Computed values

Co occupying an Al site at the coincidence-site-lattice Σ7 (321)[-111] symmetric tilt boundary in CsCl-type RuAl, one solute per 1.00 nm² of boundary area
functional: PBEsol
remark: not checked against measurements
E_seg at the most stable segregation site, relative to a substitutional site in bulk RuAl (negative if bound): -0.56 eV